Relaxed structures from a DFT study of the etch step (*O)3Si(OH) + H2O(g) → (*O)2Si(OH)2 + *OH (H2O breaking the Si-O back bond) on α-cristobalite SiO2(101) with 4.9 NH2 per nm²

They can include metastable forms, forms that only their symmetry keeps from distorting, and reference structures, such as a clean host or a free molecule. Many lattices were held, and may come from another functional. Learned potentials proposed many of the starting structures, and made any amorphous part.

A slab (25 H, 7 N, 58 O and 32 Si atoms), relaxed in r2SCAN+rVV10 with the first 40 atoms held:
122
Lattice="12.8567 0 0 -2.0524 12.6918 0 0 0 25" pbc="T T F"
H 7.08 2.814 6
H 3.353 5.987 6
H -0.375 9.16 6
H 8.755 12.333 6
H 1.73 0.184 6.474
H 10.859 3.357 6.474
H 7.132 6.53 6.474
H 3.405 9.703 6.474
O 5.86 1.102 7.332
O 2.133 4.275 7.332
O 11.262 7.448 7.332
O 7.535 10.621 7.332
Si 6.589 2.542 7.355
Si 2.862 5.715 7.355
Si -0.866 8.888 7.355
Si 8.264 12.061 7.355
Si 2.254 0.295 7.843
O 9.267 0.518 7.774
Si 11.383 3.467 7.843
O 5.539 3.691 7.774
Si 7.656 6.64 7.843
O 1.812 6.864 7.774
Si 3.929 9.813 7.843
O 10.941 10.037 7.774
O 0 2.816 7.898
O 9.129 5.989 7.898
O 5.402 9.162 7.898
O 1.675 12.335 7.898
Si 5.232 0.017 8.345
O 2.383 1.84 8.29
Si 1.505 3.19 8.345
O 11.512 5.013 8.29
Si 10.634 6.363 8.345
O 7.785 8.186 8.29
Si 6.907 9.536 8.345
O 4.058 11.358 8.29
O 7.806 2.577 8.414
O 4.078 5.75 8.414
O 0.351 8.923 8.414
O 9.481 12.096 8.414
Si 9.106 1.722 8.844
Si 5.376 4.889 8.846
Si 10.775 11.238 8.85
O 10.41 2.676 8.867
O 6.679 5.846 8.868
Si 1.651 8.068 8.856
O 2.957 9.02 8.867
O -0.773 12.189 8.869
O 5.283 0.644 9.833
O 1.545 3.829 9.822
O 10.673 7.005 9.822
O 6.923 10.149 9.839
O 8.91 1.149 10.34
O 5.169 4.269 10.323
O 10.531 10.672 10.343
O 1.466 7.534 10.373
Si 4.668 0.399 11.302
O 0.178 2.165 11.321
Si 0.949 3.588 11.297
O 9.268 5.365 11.309
Si 10.067 6.772 11.294
Si 6.354 9.932 11.33
O 1.86 11.661 11.3
O 5.561 8.53 11.415
O -0.081 4.782 11.64
O 9.051 7.977 11.645
O 3.639 1.592 11.65
O 5.345 11.145 11.688
Si 9.499 1.348 11.831
Si 5.759 4.442 11.817
Si -1.718 10.832 11.833
O 7.233 3.795 11.94
Si 2.013 7.681 11.891
O -0.248 10.171 11.868
O 10.956 0.673 11.965
O 3.495 7.063 12.031
O 5.886 6.006 12.193
O 9.633 2.903 12.253
O -1.59 12.382 12.28
O 5.851 0.432 12.415
Si 12.479 1.072 12.378
O 2.152 3.612 12.375
Si 8.738 4.252 12.357
O 11.263 6.773 12.38
Si 5.044 7.369 12.424
O 2.082 9.225 12.406
O 7.567 9.984 12.399
Si 1.23 10.619 12.373
O 8.48 0.602 12.845
Si 3.45 2.735 12.796
Si -0.288 5.905 12.797
Si 8.866 9.098 12.808
Si 5.142 12.318 12.783
O 4.771 3.679 12.851
O 1.019 6.863 12.875
O 10.179 10.047 12.877
N -0.172 1.723 13.941
N 8.92 4.901 13.924
N 1.306 11.355 13.889
N 5.345 7.802 14.045
H 1.221 12.363 13.989
H -0.369 2.714 14.073
H 8.746 5.895 14.056
N 3.188 2.02 14.315
N -0.541 5.16 14.309
N 8.607 8.361 14.32
O 4.935 11.704 14.288
H 4.743 8.504 14.485
H 2.745 9.286 14.527
H 2.22 1.942 14.605
H 11.341 5.062 14.577
H 7.629 8.243 14.574
H 12.334 1.192 14.727
H 8.557 4.375 14.708
H 5.381 7 14.664
H 1.074 10.879 14.746
H 5.738 11.35 14.681
H 3.618 10.427 14.977
H 3.808 2.211 15.086
H 0.031 5.442 15.091
H 9.176 8.627 15.108
O 3.33 9.54 15.252

A slab (25 H, 7 N, 58 O and 32 Si atoms), relaxed in r2SCAN+rVV10 with the first 40 atoms held:
122
Lattice="12.8567 0 0 -2.0524 12.6918 0 0 0 25" pbc="T T F"
H 7.08 2.814 6
H 3.353 5.987 6
H -0.375 9.16 6
H 8.755 12.333 6
H 1.73 0.184 6.474
H 10.859 3.357 6.474
H 7.132 6.53 6.474
H 3.405 9.703 6.474
O 5.86 1.102 7.332
O 2.133 4.275 7.332
O 11.262 7.448 7.332
O 7.535 10.621 7.332
Si 6.589 2.542 7.355
Si 2.862 5.715 7.355
Si -0.866 8.888 7.355
Si 8.264 12.061 7.355
Si 2.254 0.295 7.843
O 9.267 0.518 7.774
Si 11.383 3.467 7.843
O 5.539 3.691 7.774
Si 7.656 6.64 7.843
O 1.812 6.864 7.774
Si 3.929 9.813 7.843
O 10.941 10.037 7.774
O 0 2.816 7.898
O 9.129 5.989 7.898
O 5.402 9.162 7.898
O 1.675 12.335 7.898
Si 5.232 0.017 8.345
O 2.383 1.84 8.29
Si 1.505 3.19 8.345
O 11.512 5.013 8.29
Si 10.634 6.363 8.345
O 7.785 8.186 8.29
Si 6.907 9.536 8.345
O 4.058 11.358 8.29
O 7.806 2.577 8.414
O 4.078 5.75 8.414
O 0.351 8.923 8.414
O 9.481 12.096 8.414
Si 9.107 1.722 8.844
Si 5.377 4.891 8.848
Si 1.649 8.064 8.848
Si 10.771 11.239 8.849
O 10.409 2.678 8.862
O 6.678 5.849 8.867
O 2.953 9.021 8.871
O -0.77 12.181 8.87
O 5.31 0.618 9.845
O 1.541 3.816 9.83
O 10.696 7.019 9.814
O 6.923 10.14 9.846
O 8.913 1.14 10.325
O 5.172 4.3 10.336
O 1.454 7.473 10.342
O 10.488 10.689 10.344
Si 4.706 0.431 11.328
O 0.139 2.171 11.329
Si 0.932 3.58 11.301
O 9.253 5.394 11.274
Si 10.074 6.782 11.276
O 1.822 11.721 11.332
Si 6.386 10.008 11.361
O 5.475 8.661 11.472
O 3.696 1.661 11.608
O -0.078 4.793 11.641
O 9.071 7.994 11.62
Si 9.442 1.378 11.833
Si 5.748 4.503 11.834
O -0.308 10.196 11.847
Si 11.075 10.858 11.837
O 5.533 11.304 11.754
Si 1.991 7.666 11.852
O 10.898 0.683 12.008
O 7.218 3.86 11.977
O 3.479 7.08 12.034
O 9.646 2.952 12.174
O 5.865 6.079 12.194
O 2.046 9.248 12.24
Si 8.747 4.283 12.338
Si 1.168 10.621 12.308
O -1.643 12.398 12.301
Si 12.419 1.093 12.395
O 2.127 3.596 12.391
O 11.257 6.778 12.376
Si 5.019 7.435 12.429
O 7.592 9.943 12.427
O 5.82 0.419 12.492
O 8.373 0.77 12.846
Si 3.46 2.759 12.784
Si -0.294 5.914 12.795
Si 8.882 9.065 12.822
H 3.674 10.126 12.757
O 4.742 3.757 12.866
O 1.002 6.892 12.871
O 10.175 10.042 12.907
Si 5.117 12.312 12.989
O 3.964 10.641 13.527
N 8.977 4.925 13.905
N 1.3 11.236 13.911
N -0.207 1.758 13.952
H 8.808 5.921 14.043
N 5.295 7.908 14.046
H 3.108 10.9 13.963
H 1.177 12.245 14.02
H -0.376 2.757 14.064
N 3.201 1.986 14.28
N -0.549 5.178 14.31
N 8.645 8.271 14.313
H 4.973 8.831 14.318
H 2.241 1.968 14.606
H 11.329 5.066 14.561
H 7.668 8.172 14.574
H 0.789 10.755 14.641
O 5.29 12.194 14.635
H 12.259 1.258 14.74
H 8.6 4.403 14.685
H 5.085 7.233 14.769
H 7.989 0.156 14.913
H 3.861 2.096 15.034
H 0.008 5.467 15.1
H 9.205 8.552 15.104

A slab (25 H, 7 N, 58 O and 32 Si atoms), relaxed in r2SCAN+rVV10 with the first 40 atoms held:
122
Lattice="12.8567 0 0 -2.0524 12.6918 0 0 0 25" pbc="T T F"
H 7.08 2.814 6
H 3.353 5.987 6
H -0.375 9.16 6
H 8.755 12.333 6
H 1.73 0.184 6.474
H 10.859 3.357 6.474
H 7.132 6.53 6.474
H 3.405 9.703 6.474
O 5.86 1.102 7.332
O 2.133 4.275 7.332
O 11.262 7.448 7.332
O 7.535 10.621 7.332
Si 6.589 2.542 7.355
Si 2.862 5.715 7.355
Si -0.866 8.888 7.355
Si 8.264 12.061 7.355
Si 2.254 0.295 7.843
O 9.267 0.518 7.774
Si 11.383 3.467 7.843
O 5.539 3.691 7.774
Si 7.656 6.64 7.843
O 1.812 6.864 7.774
Si 3.929 9.813 7.843
O 10.941 10.037 7.774
O 0 2.816 7.898
O 9.129 5.989 7.898
O 5.402 9.162 7.898
O 1.675 12.335 7.898
Si 5.232 0.017 8.345
O 2.383 1.84 8.29
Si 1.505 3.19 8.345
O 11.512 5.013 8.29
Si 10.634 6.363 8.345
O 7.785 8.186 8.29
Si 6.907 9.536 8.345
O 4.058 11.358 8.29
O 7.806 2.577 8.414
O 4.078 5.75 8.414
O 0.351 8.923 8.414
O 9.481 12.096 8.414
Si 10.772 11.239 8.843
Si 9.107 1.719 8.852
O 10.41 2.675 8.866
Si 5.379 4.894 8.85
O 6.682 5.848 8.866
Si 1.65 8.065 8.852
O 2.953 9.023 8.869
O -0.771 12.185 8.871
O 1.556 3.827 9.822
O 10.691 7.008 9.819
O 6.956 10.184 9.818
O 5.225 0.615 9.85
O 8.924 1.144 10.349
O 10.494 10.67 10.328
O 5.191 4.328 10.353
O 1.463 7.488 10.353
O 0.284 2.11 11.341
Si 0.991 3.565 11.305
O 9.361 5.309 11.305
Si 10.114 6.738 11.296
O 5.611 8.516 11.314
Si 6.397 9.931 11.304
Si 4.718 0.401 11.368
O 1.903 11.671 11.488
O -0.078 4.72 11.662
O 9.067 7.907 11.666
O -0.228 10.137 11.728
O 5.378 11.113 11.696
Si 9.525 1.307 11.845
O 3.677 1.576 11.766
Si 5.798 4.511 11.844
Si -1.708 10.784 11.795
O 11.009 0.668 11.935
O 7.265 3.851 11.949
Si 2.048 7.622 11.856
O 3.537 7.013 11.954
O 9.636 2.858 12.29
O 5.916 6.062 12.288
O 2.124 9.171 12.335
O -1.556 12.319 12.3
O 5.967 0.48 12.385
Si 12.528 1.028 12.378
O 2.209 3.647 12.363
Si 8.788 4.235 12.373
O 11.327 6.769 12.364
Si 5.053 7.431 12.376
O 7.617 9.946 12.36
Si 1.218 10.506 12.363
Si 3.506 2.789 12.828
Si -0.251 5.87 12.799
Si 8.894 9.052 12.804
Si 5.19 12.262 12.825
O 8.556 0.52 12.865
O 4.808 3.745 12.873
O 1.077 6.803 12.862
O 10.232 9.974 12.858
N 8.997 4.898 13.931
N 5.249 8.096 13.934
N -0.112 1.661 13.95
N 1.048 11.002 14.008
H -0.265 2.66 14.077
H 8.806 5.89 14.064
H 5.026 9.078 14.073
H 0.33 11.71 14.136
N -0.509 5.146 14.32
N 8.63 8.336 14.328
O 4.943 11.569 14.255
N 3.306 2.171 14.417
H 2.362 1.829 14.59
H 11.367 5.012 14.554
H 7.647 8.244 14.57
H 0.838 10.233 14.637
H 12.32 1.159 14.72
H 8.648 4.372 14.721
H 4.939 7.56 14.733
H 4.236 12.001 14.812
H 2.281 11.945 15.009
H 4.579 0.743 15.128
H 3.535 2.835 15.148
H 0.009 5.49 15.115
H 9.158 8.679 15.117
O 2.854 12.587 15.488

A slab (25 H, 7 N, 58 O and 32 Si atoms), relaxed in r2SCAN+rVV10 with the first 40 atoms held:
122
Lattice="12.8567 0 0 -2.0524 12.6918 0 0 0 25" pbc="T T F"
H 7.08 2.814 6
H 3.353 5.987 6
H -0.375 9.16 6
H 8.755 12.333 6
H 1.73 0.184 6.474
H 10.859 3.357 6.474
H 7.132 6.53 6.474
H 3.405 9.703 6.474
O 5.86 1.102 7.332
O 2.133 4.275 7.332
O 11.262 7.448 7.332
O 7.535 10.621 7.332
Si 6.589 2.542 7.355
Si 2.862 5.715 7.355
Si -0.866 8.888 7.355
Si 8.264 12.061 7.355
Si 2.254 0.295 7.843
O 9.267 0.518 7.774
Si 11.383 3.467 7.843
O 5.539 3.691 7.774
Si 7.656 6.64 7.843
O 1.812 6.864 7.774
Si 3.929 9.813 7.843
O 10.941 10.037 7.774
O 0 2.816 7.898
O 9.129 5.989 7.898
O 5.402 9.162 7.898
O 1.675 12.335 7.898
Si 5.232 0.017 8.345
O 2.383 1.84 8.29
Si 1.505 3.19 8.345
O 11.512 5.013 8.29
Si 10.634 6.363 8.345
O 7.785 8.186 8.29
Si 6.907 9.536 8.345
O 4.058 11.358 8.29
O 7.806 2.577 8.414
O 4.078 5.75 8.414
O 0.351 8.923 8.414
O 9.481 12.096 8.414
Si 9.101 1.718 8.855
O 10.408 2.67 8.868
Si 5.376 4.892 8.853
O 6.681 5.847 8.867
Si 1.65 8.066 8.85
O 2.955 9.02 8.868
Si 10.781 11.239 8.854
O -0.772 12.194 8.867
O 5.261 0.675 9.811
O 1.538 3.835 9.821
O 10.664 6.998 9.825
O 6.943 10.177 9.822
O 8.878 1.152 10.356
O 5.171 4.327 10.354
O 1.442 7.503 10.351
O 10.61 10.671 10.362
Si 4.656 0.467 11.283
O 0.144 2.203 11.326
Si 0.926 3.618 11.294
O 9.282 5.361 11.349
Si 10.065 6.776 11.301
O 5.558 8.534 11.332
Si 6.336 9.951 11.293
O 1.841 11.73 11.336
O 3.624 1.659 11.613
O -0.088 4.831 11.627
O 9.047 7.99 11.632
O 5.308 11.151 11.625
Si 9.451 1.323 11.862
Si 5.729 4.504 11.864
Si 2.011 7.684 11.855
Si -1.707 10.883 11.874
O 10.929 0.691 11.965
O 7.202 3.864 11.996
O 3.483 7.038 11.979
O -0.231 10.257 12.069
O 5.88 0.526 12.339
O 9.548 2.872 12.31
O 5.845 6.059 12.297
O 2.133 9.243 12.277
O -1.621 12.436 12.301
Si 12.438 1.127 12.402
O 2.122 3.646 12.381
Si 8.723 4.265 12.407
O 11.265 6.819 12.379
Si 5.003 7.438 12.388
O 7.537 9.99 12.375
Si 1.315 10.633 12.404
Si 3.422 2.766 12.79
Si -0.287 5.946 12.795
Si 8.838 9.106 12.79
Si 5.084 12.288 12.761
O 8.481 0.498 12.884
O 4.728 3.725 12.875
O 1.015 6.913 12.874
O 10.127 10.104 12.879
N -0.221 1.779 13.958
N 8.955 4.914 13.964
N 5.227 8.087 13.951
N 1.653 11.282 13.958
H -0.349 2.781 14.081
H 8.795 5.909 14.107
H 5.022 9.07 14.102
H 1.408 12.263 14.102
H 9.341 11.46 14.221
O 4.744 11.592 14.191
N 3.167 1.984 14.283
N -0.536 5.196 14.303
N 8.597 8.362 14.304
H 3.78 11.461 14.291
H 8.038 12.225 14.386
H 2.187 1.862 14.53
H 7.612 8.221 14.521
H 11.344 5.061 14.551
H 12.169 1.259 14.695
H 4.919 7.545 14.747
H 8.629 4.388 14.763
H 1.338 10.744 14.757
O 8.874 12.043 14.836
H 3.708 2.278 15.084
H 0.004 5.503 15.097
H 9.065 8.769 15.101

A slab (25 H, 7 N, 58 O and 32 Si atoms), relaxed in r2SCAN+rVV10 with the first 40 atoms held:
122
Lattice="12.8567 0 0 -2.0524 12.6918 0 0 0 25" pbc="T T F"
H 7.08 2.814 6
H 3.353 5.987 6
H -0.375 9.16 6
H 8.755 12.333 6
H 1.73 0.184 6.474
H 10.859 3.357 6.474
H 7.132 6.53 6.474
H 3.405 9.703 6.474
O 5.86 1.102 7.332
O 2.133 4.275 7.332
O 11.262 7.448 7.332
O 7.535 10.621 7.332
Si 6.589 2.542 7.355
Si 2.862 5.715 7.355
Si -0.866 8.888 7.355
Si 8.264 12.061 7.355
Si 2.254 0.295 7.843
O 9.267 0.518 7.774
Si 11.383 3.467 7.843
O 5.539 3.691 7.774
Si 7.656 6.64 7.843
O 1.812 6.864 7.774
Si 3.929 9.813 7.843
O 10.941 10.037 7.774
O 0 2.816 7.898
O 9.129 5.989 7.898
O 5.402 9.162 7.898
O 1.675 12.335 7.898
Si 5.232 0.017 8.345
O 2.383 1.84 8.29
Si 1.505 3.19 8.345
O 11.512 5.013 8.29
Si 10.634 6.363 8.345
O 7.785 8.186 8.29
Si 6.907 9.536 8.345
O 4.058 11.358 8.29
O 7.806 2.577 8.414
O 4.078 5.75 8.414
O 0.351 8.923 8.414
O 9.481 12.096 8.414
Si 9.102 1.72 8.852
O 10.409 2.671 8.869
Si 5.377 4.892 8.852
O 6.681 5.847 8.867
Si 1.65 8.066 8.85
O 2.955 9.02 8.868
Si 10.782 11.239 8.856
O -0.772 12.194 8.866
O 5.261 0.677 9.81
O 1.539 3.825 9.826
O 10.663 6.995 9.827
O 6.938 10.173 9.825
O 5.17 4.323 10.35
O 1.44 7.499 10.349
O 8.885 1.153 10.354
O 10.607 10.677 10.363
Si 4.649 0.454 11.277
O 0.139 2.185 11.325
Si 0.923 3.601 11.295
O 9.277 5.349 11.336
Si 10.057 6.768 11.301
O 5.552 8.53 11.336
Si 6.341 9.942 11.301
O 1.848 11.711 11.32
O 3.61 1.64 11.613
O -0.092 4.811 11.628
O 9.037 7.973 11.64
O 5.318 11.148 11.641
Si 9.444 1.319 11.861
Si 5.73 4.494 11.859
Si 2.01 7.671 11.853
Si -1.71 10.866 11.88
O 10.916 0.678 11.996
O 7.204 3.851 11.985
O 3.482 7.023 11.973
O -0.226 10.252 12.055
O 5.864 0.512 12.34
O 9.559 2.87 12.319
O 5.845 6.048 12.297
O 2.133 9.228 12.283
O -1.626 12.422 12.314
Si 12.434 1.109 12.401
O 2.111 3.621 12.393
Si 8.719 4.264 12.403
O 11.258 6.797 12.383
Si 5.001 7.427 12.388
O 7.538 9.971 12.382
Si 1.317 10.621 12.395
Si 3.422 2.75 12.789
Si -0.292 5.93 12.792
Si 8.844 9.099 12.8
Si 5.075 12.288 12.767
O 8.448 0.535 12.885
O 4.727 3.71 12.863
O 1.013 6.893 12.867
O 10.15 10.059 12.87
N -0.239 1.798 13.948
N 1.653 11.277 13.948
H -0.299 2.812 14.034
N 8.955 4.902 13.961
N 5.214 8.072 13.953
H 8.768 5.888 14.124
H 4.998 9.052 14.105
H 1.407 12.258 14.089
O 4.74 11.611 14.207
N 3.187 1.976 14.29
N -0.538 5.176 14.301
N 8.597 8.354 14.312
H 3.776 11.474 14.304
H 10.037 2.497 14.499
H 2.215 1.864 14.564
H 11.345 5.091 14.581
H 7.62 8.247 14.571
H 12.15 1.366 14.735
H 4.911 7.525 14.746
H 1.336 10.74 14.746
H 8.706 4.338 14.764
H 9.08 1.411 14.931
H 3.757 2.256 15.075
H 0.045 5.438 15.082
H 9.145 8.669 15.099
O 9.64 2.112 15.29

A slab (25 H, 7 N, 58 O and 32 Si atoms), relaxed in r2SCAN+rVV10 with the first 40 atoms held:
122
Lattice="12.8567 0 0 -2.0524 12.6918 0 0 0 25" pbc="T T F"
H 7.08 2.814 6
H 3.353 5.987 6
H -0.375 9.16 6
H 8.755 12.333 6
H 1.73 0.184 6.474
H 10.859 3.357 6.474
H 7.132 6.53 6.474
H 3.405 9.703 6.474
O 5.86 1.102 7.332
O 2.133 4.275 7.332
O 11.262 7.448 7.332
O 7.535 10.621 7.332
Si 6.589 2.542 7.355
Si 2.862 5.715 7.355
Si -0.866 8.888 7.355
Si 8.264 12.061 7.355
Si 2.254 0.295 7.843
O 9.267 0.518 7.774
Si 11.383 3.467 7.843
O 5.539 3.691 7.774
Si 7.656 6.64 7.843
O 1.812 6.864 7.774
Si 3.929 9.813 7.843
O 10.941 10.037 7.774
O 0 2.816 7.898
O 9.129 5.989 7.898
O 5.402 9.162 7.898
O 1.675 12.335 7.898
Si 5.232 0.017 8.345
O 2.383 1.84 8.29
Si 1.505 3.19 8.345
O 11.512 5.013 8.29
Si 10.634 6.363 8.345
O 7.785 8.186 8.29
Si 6.907 9.536 8.345
O 4.058 11.358 8.29
O 7.806 2.577 8.414
O 4.078 5.75 8.414
O 0.351 8.923 8.414
O 9.481 12.096 8.414
Si 9.107 1.724 8.843
Si 5.376 4.892 8.85
O 10.409 2.677 8.867
O 6.68 5.847 8.868
Si 1.649 8.066 8.853
O 2.957 9.017 8.867
Si 10.777 11.237 8.852
O -0.774 12.191 8.867
O 5.277 0.632 9.841
O 1.542 3.832 9.821
O 10.67 7.007 9.822
O 6.939 10.142 9.84
O 8.915 1.151 10.339
O 5.171 4.306 10.342
O 10.549 10.671 10.347
O 1.439 7.501 10.351
Si 4.649 0.391 11.308
O 0.177 2.165 11.317
Si 0.945 3.59 11.295
O 9.265 5.368 11.31
Si 10.064 6.776 11.293
Si 6.345 9.919 11.318
O 1.813 11.672 11.305
O 5.544 8.52 11.39
O -0.092 4.779 11.641
O 9.046 7.98 11.644
O 3.643 1.604 11.654
O 5.339 11.141 11.65
Si 9.498 1.353 11.832
Si 5.749 4.47 11.844
Si -1.706 10.83 11.843
Si 2.007 7.664 11.859
O -0.241 10.169 11.905
O 10.955 0.683 11.981
O 7.222 3.821 11.961
O 3.479 7.01 11.961
O 9.617 2.906 12.263
O 5.872 6.027 12.269
O 2.128 9.212 12.315
O -1.588 12.383 12.284
O 5.836 0.405 12.425
Si 12.485 1.074 12.38
O 2.15 3.619 12.371
Si 8.734 4.263 12.365
O 11.257 6.777 12.381
Si 4.994 7.382 12.407
O 7.536 9.965 12.413
Si 1.259 10.585 12.387
O 8.469 0.597 12.83
Si 3.445 2.741 12.801
Si -0.29 5.909 12.793
Si 8.856 9.1 12.806
Si 5.141 12.303 12.752
O 4.759 3.695 12.867
O 1.015 6.867 12.862
O 10.161 10.056 12.871
N -0.147 1.731 13.939
N 8.929 4.916 13.93
N 1.356 11.224 13.939
N 5.19 7.903 14.025
H -0.344 2.72 14.076
H 8.745 5.91 14.056
H 1.28 12.215 14.13
N 3.189 2.021 14.321
N -0.541 5.169 14.309
N 8.595 8.368 14.323
O 5.009 11.64 14.255
H 4.576 8.631 14.382
H 5.844 11.259 14.549
H 2.212 1.887 14.567
H 11.34 5.061 14.568
H 7.627 8.292 14.617
H 12.388 1.197 14.734
H 8.565 4.394 14.715
H 5.175 7.142 14.696
H 1.711 10.691 14.72
H 3.732 2.326 15.114
H 0.015 5.477 15.093
H 9.216 8.563 15.092
H 3.843 10.66 15.224
O 3.433 9.95 15.757
H 3.617 10.192 16.669

A slab (25 H, 7 N, 58 O and 32 Si atoms), relaxed in r2SCAN+rVV10 with the first 40 atoms held:
122
Lattice="12.8567 0 0 -2.0524 12.6918 0 0 0 25" pbc="T T F"
H 7.08 2.814 6
H 3.353 5.987 6
H -0.375 9.16 6
H 8.755 12.333 6
H 1.73 0.184 6.474
H 10.859 3.357 6.474
H 7.132 6.53 6.474
H 3.405 9.703 6.474
O 5.86 1.102 7.332
O 2.133 4.275 7.332
O 11.262 7.448 7.332
O 7.535 10.621 7.332
Si 6.589 2.542 7.355
Si 2.862 5.715 7.355
Si -0.866 8.888 7.355
Si 8.264 12.061 7.355
Si 2.254 0.295 7.843
O 9.267 0.518 7.774
Si 11.383 3.467 7.843
O 5.539 3.691 7.774
Si 7.656 6.64 7.843
O 1.812 6.864 7.774
Si 3.929 9.813 7.843
O 10.941 10.037 7.774
O 0 2.816 7.898
O 9.129 5.989 7.898
O 5.402 9.162 7.898
O 1.675 12.335 7.898
Si 5.232 0.017 8.345
O 2.383 1.84 8.29
Si 1.505 3.19 8.345
O 11.512 5.013 8.29
Si 10.634 6.363 8.345
O 7.785 8.186 8.29
Si 6.907 9.536 8.345
O 4.058 11.358 8.29
O 7.806 2.577 8.414
O 4.078 5.75 8.414
O 0.351 8.923 8.414
O 9.481 12.096 8.414
Si 5.377 4.894 8.849
Si 9.101 1.715 8.86
O 10.407 2.671 8.865
O 6.683 5.843 8.868
Si 1.648 8.066 8.851
O 2.956 9.025 8.877
Si 10.781 11.24 8.853
O -0.77 12.193 8.866
O 5.278 0.664 9.817
O 1.531 3.824 9.826
O 10.662 6.997 9.825
O 6.932 10.164 9.826
O 5.155 4.329 10.35
O 8.885 1.143 10.354
O 1.435 7.505 10.352
O 10.609 10.676 10.358
H 4.29 10.717 11.226
Si 4.654 0.488 11.286
O 0.091 2.215 11.336
Si 0.902 3.614 11.293
Si 10.045 6.805 11.3
O 5.705 8.327 11.259
Si 6.323 9.834 11.283
O 9.229 5.407 11.355
O 1.978 11.683 11.366
O 3.5 1.598 11.534
O -0.093 4.84 11.618
O 9.051 8.035 11.615
O 5.13 10.864 11.675
Si 9.423 1.338 11.871
Si 5.714 4.438 11.86
O 3.487 7.028 11.947
Si 2.01 7.669 11.855
Si -1.706 10.891 11.87
O 10.89 0.673 12.011
O 7.2 3.821 11.972
O -0.208 10.296 12.027
O 9.59 2.913 12.234
O 2.136 9.225 12.293
O -1.625 12.449 12.287
O 5.803 0.726 12.37
Si 12.404 1.116 12.398
O 2.103 3.626 12.385
Si 8.718 4.267 12.385
O 5.781 5.95 12.416
O 11.25 6.822 12.378
Si 5.018 7.375 12.375
O 7.5 9.986 12.375
Si 1.332 10.626 12.417
Si 3.371 2.684 12.745
O 4.741 3.568 12.836
Si -0.303 5.948 12.789
Si 8.831 9.146 12.785
O 8.419 0.613 12.901
O 1.013 6.899 12.874
O 10.144 10.102 12.866
Si 6.927 0.622 13.53
N 5.207 8.131 13.894
H 5.047 9.132 13.949
N -0.23 1.776 13.957
H 6.257 2.657 14.021
N 8.911 4.877 13.964
N 1.617 11.276 13.976
H -0.405 2.772 14.074
H 8.701 5.86 14.124
H 1.361 12.257 14.106
N 3.142 1.891 14.235
N -0.563 5.195 14.294
N 8.591 8.386 14.291
H 3.732 11.649 14.367
O 4.643 11.989 14.434
H 2.173 1.815 14.533
O 6.756 1.959 14.465
H 11.317 5.084 14.554
H 7.621 8.305 14.578
H 12.234 1.269 14.739
H 8.571 4.308 14.729
H 4.817 7.679 14.709
H 1.293 10.739 14.772
H 3.758 2.103 15.007
H 0.004 5.46 15.084
H 9.181 8.646 15.067

A slab (25 H, 7 N, 58 O and 32 Si atoms), relaxed in r2SCAN+rVV10 with the first 40 atoms held:
122
Lattice="12.8567 0 0 -2.0524 12.6918 0 0 0 25" pbc="T T F"
H 7.08 2.814 6
H 3.353 5.987 6
H -0.375 9.16 6
H 8.755 12.333 6
H 1.73 0.184 6.474
H 10.859 3.357 6.474
H 7.132 6.53 6.474
H 3.405 9.703 6.474
O 5.86 1.102 7.332
O 2.133 4.275 7.332
O 11.262 7.448 7.332
O 7.535 10.621 7.332
Si 6.589 2.542 7.355
Si 2.862 5.715 7.355
Si -0.866 8.888 7.355
Si 8.264 12.061 7.355
Si 2.254 0.294 7.843
O 9.266 0.518 7.774
Si 11.383 3.467 7.843
O 5.539 3.691 7.774
Si 7.656 6.64 7.843
O 1.812 6.864 7.774
Si 3.929 9.813 7.843
O 10.942 10.037 7.774
O 0 2.816 7.898
O 9.129 5.989 7.898
O 5.402 9.162 7.898
O 1.675 12.335 7.898
Si 5.232 0.017 8.345
O 2.383 1.84 8.29
Si 1.505 3.19 8.345
O 11.512 5.013 8.29
Si 10.634 6.363 8.345
O 7.785 8.186 8.29
Si 6.907 9.536 8.345
O 4.058 11.358 8.29
O 7.806 2.577 8.414
O 4.078 5.75 8.414
O 0.351 8.923 8.414
O 9.48 12.096 8.414
Si 1.65 8.068 8.848
Si 9.102 1.716 8.858
O 10.408 2.67 8.866
Si 5.377 4.893 8.851
O 6.683 5.843 8.869
O 2.957 9.018 8.869
Si 10.782 11.24 8.855
O -0.771 12.196 8.867
O 5.257 0.7 9.797
O 1.528 3.825 9.826
O 10.673 6.995 9.826
O 6.922 10.167 9.828
O 8.889 1.156 10.359
O 5.166 4.326 10.356
O 1.437 7.516 10.352
O 10.622 10.681 10.365
Si 4.623 0.531 11.256
O 0.072 2.238 11.348
Si 0.889 3.633 11.29
Si 10.051 6.819 11.299
O 5.74 8.339 11.303
Si 6.34 9.854 11.297
O 9.205 5.439 11.358
O 1.928 11.747 11.38
O 3.471 1.648 11.502
O -0.101 4.866 11.6
O 9.075 8.062 11.607
O 5.154 10.893 11.635
Si 2.02 7.691 11.849
Si 9.423 1.381 11.87
Si 5.713 4.436 11.871
O 3.497 7.051 11.942
Si -1.698 10.906 11.878
O 10.873 0.693 12.048
O 7.199 3.816 12.009
O -0.2 10.323 12.064
O 9.609 2.955 12.218
O 5.782 0.846 12.319
O 2.139 9.244 12.297
O -1.635 12.469 12.285
Si 12.396 1.133 12.409
O 2.084 3.661 12.389
Si 8.717 4.294 12.39
O 5.787 5.949 12.42
O 11.248 6.83 12.388
Si 5.028 7.376 12.385
O 7.529 9.991 12.39
Si 1.35 10.65 12.414
H 5.005 11.081 12.579
Si 3.35 2.709 12.731
Si -0.294 5.965 12.782
Si 8.856 9.153 12.793
O 8.387 0.712 12.917
O 4.724 3.585 12.851
O 1.022 6.915 12.868
O 10.163 10.115 12.882
Si 6.878 0.685 13.483
N 5.206 8.069 13.94
N -0.221 1.786 13.97
N 8.923 4.903 13.968
N 1.68 11.289 13.982
H -0.391 2.784 14.087
H 8.721 5.887 14.128
H 4.936 9.037 14.069
H 1.365 12.252 14.124
N 3.112 1.889 14.21
H 6.142 2.621 14.171
H 3.649 11.665 14.231
O 4.604 11.902 14.165
N -0.541 5.201 14.285
N 8.62 8.378 14.294
H 2.134 1.797 14.478
O 6.638 1.888 14.56
H 11.343 5.102 14.562
H 7.653 8.309 14.591
H 8.593 4.339 14.741
H 4.874 7.525 14.726
H 12.239 1.281 14.752
H 1.38 10.728 14.771
H 3.689 2.131 15.003
H 0.045 5.449 15.067
H 9.226 8.613 15.065
